Simulation summary

DFT-PBEsol gives W4Ir2PtAg (Pmm2, orthorhombic) (+0.5% biaxial strain in the (001) plane) a V/N of 15 Å³/atom.
HISS gives Mg5Ag6Cd (Immm, orthorhombic) a calculated band gap of 0.0 eV.
DFT-HSE06 predicts that Cr2MoMnO8 (Cm, monoclinic) has a magnetic moment of 0.8 μB/atom.
DFT-HSE06 gives zirconium monosulfide (P6_3mc, hexagonal) an energy difference ΔE with respect to the P4/nmm phase of 398.6 meV per atom.